Computed values

According to r²SCAN, the (33-1) surface of InAl2P3 [#9] has a γ_surf of 0.9 J/m2.
At the GGA-PBEsol level, the (100) surface of B20 rhodium monosilicide shows a γ_surf of 1.7 J/m2.
According to r²SCAN, the (001) surface of In2Ta3Cl9 [#12] has a γ_surf of 0.1 J/m2.
According to r2SCAN+rVV10, the (001) surface of Ag2MgSiS4 [#121] (remark: may be polar) has a γ_surf of 1.3 J/m2.
At the r²SCAN level, the (102) surface of Cs2In7Sb [#115] shows a γ_surf of 0.4 J/m2.
At the r2SCAN+rVV10 level, the (001) surface of AgCdInSe3 [#8] shows a γ_surf of 0.5 J/m2.
At the r2SCAN+rVV10 level, the (0001) surface of HfSeS [P3m1] shows a γ_surf of 0.2 J/m2.
According to r²SCAN, the (100) surface of Bi3InTa4O16 [#3] has a γ_surf of 0.8 J/m2.
According to r²SCAN, the (011) surface of Y6Pt2C [P21/c] has a γ_surf of 1.1 J/m2.
At the r2SCAN+rVV10 level, the (001) surface of CuIn2PSe2 [#119] shows a γ_surf of 0.4 J/m2.
According to r2SCAN+rVV10, the (010) surface of Sr2Y3Te6 [#12] has a γ_surf of 0.7 J/m2.
At the r²SCAN level, the (11-20) surface of CaZnTeS [#156] shows a γ_surf of 0.4 J/m2.
According to r²SCAN, the (112) surface of CaRhAl [#62] has a γ_surf of 1.1 J/m2.
According to r²SCAN, the (10-10) surface of InTi4N3 [P63/mmc] has a γ_surf of 1.8 J/m2.
At the r2SCAN+rVV10 level, the (10-10) surface of BaPt [#194] shows a γ_surf of 0.7 J/m2.
According to r²SCAN, the (10-11) surface of Li3BiS3 [#148] has a γ_surf of 0.4 J/m2.
At the r²SCAN level, the (110) surface of calcium ferrite-type CaAl2O4 [Pnma] shows a γ_surf of 1.7 J/m2.
According to r2SCAN+rVV10, the (11-20) surface of Cd2MnTe3 [P3m1] has a γ_surf of 0.4 J/m2.
According to r²SCAN, the (310) surface of Sc4ZnAl3 [#229] has a γ_surf of 1.6 J/m2.
At the r²SCAN level, the (201) surface of LiZrIn6 [#123] shows a γ_surf of 0.6 J/m2.
At the r2SCAN+rVV10 level, the (10-3) surface of ZrSe2S [#11] shows a γ_surf of 0.3 J/m2.
At the r²SCAN level, the (20-1) surface of thortveitite (scandium pyrosilicate) shows a γ_surf of 1.2 J/m2.
At the r²SCAN level, the (201) surface of Ti3GeO8 [#10] shows a γ_surf of 0.7 J/m2.
According to r²SCAN, the (101) surface of Ca2AlPN4 [#11] has a γ_surf of 1.3 J/m2.